According to TASK on r²SCAN geometries, oxygen-doped cubic BN (space group F-43m), 3.12% N-site substitution, 2.7×10²¹ cm⁻³ (neutral dopants in a periodic supercell, undoped r2SCAN lattice parameters, without SOC) (remark: the same calculation in HSE06 missed its lab check) has a rigid-band electron optical effective mass of the undoped host at equal carrier density of 0.420 m₀ and an unscreened plasmon energy of the undoped host at matched electron density in the rigid-band approximation (RBA) of 2.95 eV. At the LAK on r²SCAN+rVV10 geometries level, niobium-doped 2H-MoTe₂ (P63/mmc) at a doping level of 2.6×10²⁰ atoms/cm³ (2% Mo-site substitution) (bulk layered structure, periodically repeated neutral impurities, r2SCAN+rVV10 lattice of the pure host, spin-orbit coupling not included) (remark: the same calculation in HSE06 missed its lab check) shows a conductivity effective mass of the undoped host with the same number of holes in the rigid-band model of 1.13 m₀ and a bare plasma energy for the same number of holes in the rigid bands of the undoped host of 0.562 eV. According to LAK on r²SCAN geometries, Cd-doped InAlP₂ (P-4m2, 1.4×10²¹ cm⁻³, 12.5% of Al sites substituted) (ordered alloy, neutral dopants in a periodic supercell, undoped r2SCAN lattice parameters, without SOC) (remark: the same calculation in HSE06 missed its lab check) has a conductivity effective mass of the undoped host with the same number of holes in the rigid-band model of 0.733 m₀ and a bare plasma energy for the same number of holes in the rigid bands of the undoped host of 1.60 eV. According to DFT (r2SCAN), anatase TiO₂ (I41/amd) doped with Ta on 3.12% of the Ti sites (9.1×10²⁰ cm⁻³) (neutral dopants in a periodic supercell, undoped r2SCAN lattice parameters, without SOC) (remark: the same calculation in HSE06 missed its lab check) has a rigid-band electron optical effective mass of the undoped host at equal carrier density of 0.878 m₀ and an unscreened plasmon energy of the undoped host at matched electron density in the rigid-band approximation (RBA) of 1.20 eV. According to LAK on r²SCAN+rVV10 geometries, titanium-doped 2H-MoSe₂ (P63/mmc) at a doping level of 6.7×10²⁰ atoms/cm³ (4.17% Mo-site substitution) (bulk layered structure, periodically repeated neutral impurities, r2SCAN+rVV10 lattice of the pure host, spin-orbit coupling not included) (remark: the same calculation in HSE06 missed its lab check; the sampled k-points may miss some valleys) has an optical mass of the pristine host at the same hole density with compensating jellium of 0.993 m₀ and an unscreened intraband plasma energy ħω_p of the undoped host cell charged with an equal number of holes in jellium of 1.37 eV. At the TASK on r²SCAN geometries level, crystalline BP (F-43m) containing 6.25 C_P impurities per hundred P sites (2.7×10²¹ cm⁻³) (neutral dopants in a periodic supercell, undoped r2SCAN lattice parameters, without SOC) (remark: the same calculation in HSE06 missed its lab check) shows a conductivity effective mass of the undoped host with the same number of holes in the rigid-band model of 0.403 m₀ and a bare plasma energy for the same number of holes in the rigid bands of the undoped host of 3.03 eV. According to HSE06 on r²SCAN geometries, Se-doped BP (F-43m, 6.7×10²⁰ cm⁻³, 1.56% of P sites substituted) (neutral dopants in a periodic supercell, undoped r2SCAN lattice parameters, without SOC) (remark: this method missed its lab check) has a rigid-band electron optical effective mass of the undoped host at equal carrier density of 0.371 m₀ and an unscreened plasmon energy of the undoped host at matched electron density in the rigid-band approximation (RBA) of 1.58 eV. At the TASK on r²SCAN geometries level, BAs (F-43m) with Be on 6.25% of the B sites (2.3×10²¹ cm⁻³) (periodic array of neutral dopants, at the undoped r2SCAN lattice, no spin-orbit coupling) (remark: the same calculation in HSE06 missed its lab check) shows a conductivity effective mass of the undoped host with the same number of holes in the rigid-band model of 0.342 m₀ and a bare plasma energy for the same number of holes in the rigid bands of the undoped host of 3.03 eV. At the HSE06 on r²SCAN geometries level, C-doped AlAs (F-43m, 6.8×10²⁰ cm⁻³, 3.12% of As sites substituted) (neutral dopants in a periodic supercell, undoped r2SCAN lattice parameters, without SOC) (remark: this method missed its lab check) shows a conductivity effective mass of the undoped host with the same number of holes in the rigid-band model of 0.531 m₀ and a bare plasma energy for the same number of holes in the rigid bands of the undoped host of 1.33 eV. According to DFT (r2SCAN), crystalline AlAs (F-43m) containing 6.25 Si_Al impurities per hundred Al sites (1.4×10²¹ cm⁻³) (neutral dopants in a periodic supercell, undoped r2SCAN lattice parameters, without SOC) (remark: the same calculation in HSE06 missed its lab check) has a rigid-band electron optical effective mass of the undoped host at equal carrier density of 0.440 m₀ and an unscreened plasmon energy of the undoped host at matched electron density in the rigid-band approximation (RBA) of 2.07 eV. According to HSE06 on r²SCAN geometries, crystalline AlAs (F-43m) containing 6.25 Mg_Al impurities per hundred Al sites (1.4×10²¹ cm⁻³) (neutral dopants in a periodic supercell, undoped r2SCAN lattice parameters, without SOC) (remark: this method missed its lab check) has a conductivity effective mass of the undoped host with the same number of holes in the rigid-band model of 0.554 m₀ and a bare plasma energy for the same number of holes in the rigid bands of the undoped host of 1.84 eV. At the DFT (r2SCAN) level, Si-doped InAlP₂ (P-4m2, 1.4×10²¹ cm⁻³, 12.5% of Al sites substituted) (ordered alloy, neutral dopants in a periodic supercell, undoped r2SCAN lattice parameters, without SOC) (remark: the same calculation in HSE06 missed its lab check; the sampled k-points may miss some valleys) shows an optical mass of the pristine host at the same free-electron density with compensating jellium of 0.445 m₀ and a bare plasma frequency ωp of the dopant-free host with equally many electrons in jellium of 2.05 eV. At the LAK on r²SCAN+rVV10 geometries level, antimony-doped 2H-MoTe₂ (P63/mmc) at a doping level of 2.6×10²⁰ atoms/cm³ (1% Te-site substitution) (bulk layered structure, periodically repeated neutral impurities, r2SCAN+rVV10 lattice of the pure host, spin-orbit coupling not included) (remark: the same calculation in HSE06 missed its lab check) shows a conductivity effective mass of the undoped host with the same number of holes in the rigid-band model of 1.13 m₀ and a bare plasma energy for the same number of holes in the rigid bands of the undoped host of 0.562 eV. At the TASK on r²SCAN geometries level, AlP (F-43m) with C on 6.25% of the P sites (1.5×10²¹ cm⁻³) (periodic array of neutral dopants, at the undoped r2SCAN lattice, no spin-orbit coupling) (remark: the same calculation in HSE06 missed its lab check) shows a conductivity effective mass of the undoped host with the same number of holes in the rigid-band model of 0.653 m₀ and a bare plasma energy for the same number of holes in the rigid bands of the undoped host of 1.79 eV. According to TASK on r²SCAN geometries, anatase TiO2 (I41/amd) with H on 0.781% of the O sites (4.6×10²⁰ cm⁻³) (periodic array of neutral dopants, at the undoped r2SCAN lattice, no spin-orbit coupling) (remark: the same calculation in HSE06 missed its lab check) has a rigid-band electron optical effective mass of the undoped host at equal carrier density of 0.811 m₀ and an unscreened plasmon energy of the undoped host at matched electron density in the rigid-band approximation (RBA) of 0.881 eV. At the DFT (r2SCAN) level, Mg-doped AlAs (F-43m, 3.4×10²⁰ cm⁻³, 1.56% of Al sites substituted) (neutral dopants in a periodic supercell, undoped r2SCAN lattice parameters, without SOC) (remark: the same calculation in HSE06 missed its lab check) shows a conductivity effective mass of the undoped host with the same number of holes in the rigid-band model of 0.539 m₀ and a bare plasma energy for the same number of holes in the rigid bands of the undoped host of 0.935 eV. At the r²SCAN on r²SCAN+rVV10 geometries level, chlorine-doped 2H-WSe₂ (P63/mmc) at a doping level of 6.7×10²⁰ atoms/cm³ (2.08% Se-site substitution) (bulk layered structure, periodically repeated neutral impurities, r2SCAN+rVV10 lattice of the pure host, spin-orbit coupling not included) (remark: the same calculation in HSE06 missed its lab check) shows a rigid-band electron optical effective mass of the undoped host at equal carrier density of 0.572 m₀ and an unscreened plasmon energy of the undoped host at matched electron density in the rigid-band approximation (RBA) of 1.27 eV. At the DFT (r2SCAN) level, Si3Ge (P-4m2) with P on 0.521% of the Si sites (1.9×10²⁰ cm⁻³) (ordered alloy, periodic array of neutral dopants, site beside 4 Si, at the undoped r2SCAN lattice, site symmetry -42m, no spin-orbit coupling) (remark: the same calculation in HSE06 missed its lab check; another form is close in energy, and other methods may prefer it) shows a rigid-band electron optical effective mass of the undoped host at equal carrier density of 0.450 m₀ and an unscreened plasmon energy of the undoped host at matched electron density in the rigid-band approximation (RBA) of 0.759 eV. According to LAK on r²SCAN geometries, Be-substituted InAlP₂ (P-4m2, 6.25% of Al atoms replaced, dopant density 6.8×10²⁰ cm⁻³) (ordered alloy, neutral dopants in a periodic supercell, undoped r2SCAN lattice parameters, without SOC) (remark: the same calculation in HSE06 missed its lab check) has a conductivity effective mass of the undoped host with the same number of holes in the rigid-band model of 0.700 m₀ and a bare plasma energy for the same number of holes in the rigid bands of the undoped host of 1.16 eV. According to DFT (r2SCAN), crystalline AlAs (F-43m) containing 6.25 Zn_Al impurities per hundred Al sites (1.4×10²¹ cm⁻³) (neutral dopants in a periodic supercell, undoped r2SCAN lattice parameters, without SOC) (remark: the same calculation in HSE06 missed its lab check) has a conductivity effective mass of the undoped host with the same number of holes in the rigid-band model of 0.578 m₀ and a bare plasma energy for the same number of holes in the rigid bands of the undoped host of 1.80 eV. At the LAK on r²SCAN geometries level, Bi-substituted Si₃Ge (P-4m2, 1.04% of Si atoms replaced, dopant density 3.8×10²⁰ cm⁻³) (ordered alloy, periodic neutral dopants, site beside 2 Si and 2 Ge, undoped r2SCAN lattice, site symmetry mm2, no SOC) (remark: the same calculation in HSE06 missed its lab check; another form is close in energy, and other methods may prefer it; the sampled k-points may miss some valleys) shows an optical mass of the pristine host at the same free-electron density with compensating jellium of 0.440 m₀ and a bare plasma frequency ωp of the dopant-free host with equally many electrons in jellium of 1.09 eV. At the r²SCAN on r²SCAN+rVV10 geometries level, bromine-doped 2H-MoTe₂ (P63/mmc) at a doping level of 4.1×10²⁰ atoms/cm³ (1.56% Te-site substitution) (bulk layered, fixed cell of the undoped crystal (r2SCAN+rVV10), periodic neutral dopants, 3m site, SOC excluded) (remark: the same calculation in HSE06 missed its lab check; another form is close in energy, and other methods may prefer it; the sampled k-points may miss some valleys) shows an optical mass of the pristine host at the same free-electron density with compensating jellium of 0.583 m₀ and a bare plasma frequency ωp of the dopant-free host with equally many electrons in jellium of 0.979 eV.